Computed values

According to GGA-PBE, a film with its surfaces parallel to the (100) planes of AlCuAg (about 8 Å thick, with Pt for the outermost Ag) (remark: doubtful) has a density of states within about 0.2 eV of the Fermi level of 0.370 states/eV per atom.
At the r²SCAN+rVV10 level, the (111) surface of CuAl3 (space group Pm-3m) (9.0 Å film) shows a density of states within about 0.2 eV of the Fermi level of 0.353 states/eV per atom.
At the GGA-PBEsol level, the (11-20) surface of In$_{2}$Ca (space group P6$_{3}$/mmc, hexagonal) (7.3 Å film) (remark: doubtful) shows a density of states within about 0.2 eV of the Fermi level of 0.602 states/eV per atom.
According to GGA-PBEsol, the (100) surface of WNbO$_{4}$ (space group P-42$_{1}$m, tetragonal) (7.4 Å film) has a density of states within about 0.2 eV of the Fermi level of 0.157 states/eV per atom.
According to GGA-PBE, rock-salt TiC (space group Fm-3m, cubic) has a density of states within about 0.2 eV of the Fermi level of 0.150 states/eV per atom and a mean Fermi velocity of 5.678 10⁵ m/s.
According to GGA-PBEsol, MoTa$_{2}$ (space group Fmmm, orthorhombic) has a density of states within about 0.2 eV of the Fermi level of 0.915 states/eV per atom and a mean Fermi velocity of 5.498 10⁵ m/s.
According to PW91, the (001) surface of MnP-type MoAs (space group Pnma) (9.6 Å film) has a density of states within about 0.2 eV of the Fermi level of 0.852 states/eV per atom.
According to GGA-PBE, a film with its surfaces parallel to the (10-10) planes of CuAl (about 7 Å thick ({211} on the underlying cubic axes), with Ag for the outermost Cu) has a density of states within about 0.2 eV of the Fermi level of 0.302 states/eV per atom.